First-principles data

PBEsol gives a substitutional Cl impurity at the O site (Cl$_{\mathrm{O}}$) (site 3 of 5) in TiO$_2$ (titanium dioxide) [C2] (1 out of 16) a total spin moment m$_s$ of the cell of 1 μB and a maximum local spin moment of 0.230 μB.

vdW-DF-cx gives Au substituting for Mg (site 2 of 2) in MgTiGeO5 [Amm2] (1 in 6) a total spin moment m$_s$ of the cell of 1 μB and a maximum local spin moment of 0.423 μB.

RPBE gives a neutral native N interstitial (N$_{\mathrm{i}}$) in GeSi$_5$N$_8$ [I$\bar{4}$] (28 atoms per supercell) a total spin moment m$_s$ of the cell of 1 μB and a maximum local spin moment of 0.352 μB.

PBE+D3(BJ) gives a substitutional Te impurity at the Br site (Te$_{\mathrm{Br}}$) in BiBr$_3$ (bismuth bromide) [P$\bar{3}$1m] (16.7% Te-doped) a total spin moment m$_s$ of the cell of 1 μB and a maximum local spin moment of 0.414 μB.

r²SCAN gives a neutral missing Si atom (v$_{\mathrm{Si}}$) in beta-silicon nitride (28 atoms per supercell) a total spin moment m$_s$ of the cell of 4 μB and a maximum local spin moment of 0.734 μB.

SCAN predicts that a neutral missing Si atom (v$_{\mathrm{Si}}$) (site 4 of 4) in Ge$_2$Si [P3m1] (48 atoms per supercell) (remark: doubtful) has a total spin moment m$_s$ of the cell of 0.215 μB and a maximum local spin moment of 0.046 μB.

PBEsol predicts that a substitutional Te impurity at the I site (Te$_{\mathrm{I}}$) in a sheet of NbS$_2$I$_2$ (25% Te-doped) (remark: doubtful: the moment doesn't fit the electron count, so bands are partly filled on this k-mesh) has a total spin moment m$_s$ of the cell of 0.875 μB and a maximum local spin moment of 0.256 μB.

PBEsol gives a substitutional Hf impurity at the In site (Hf$_{\mathrm{In}}$) (site 1 of 2) in InGaP$_2$ [Cm] (16.7% Hf-doped) (remark: doubtful) a total spin moment m$_s$ of the cell of 0.445 μB and a maximum local spin moment of 0.171 μB.

rev-vdW-DF2 predicts that a neutral missing H atom (v$_{\mathrm{H}}$) in H$_2$NiO$_2$ [P$\bar{3}$m1] (45 atoms per supercell) has a total spin moment m$_s$ of the cell of 17 μB and a maximum local spin moment of 1.565 μB.

WC gives a substitutional N impurity at the O site (N$_{\mathrm{O}}$) (site 1 of 10) in Ta$_3$SbO$_{10}$ [Pm] (10% N-doped) a total spin moment m$_s$ of the cell of 1 μB and a maximum local spin moment of 0.696 μB.

r2SCAN+rVV10 predicts that a substitutional Tl impurity at the Hg site (Tl$_{\mathrm{Hg}}$) in alpha-mercury sulfide (1 out of 12) (remark: doubtful) has a total spin moment m$_s$ of the cell of 0.334 μB and a maximum local spin moment of 0.060 μB.

r²SCAN predicts that a neutral native O interstitial (O$_{\mathrm{i}}$) in paraelectric cesium dihydrogen phosphate (32 atoms per supercell) has a total spin moment m$_s$ of the cell of 2 μB.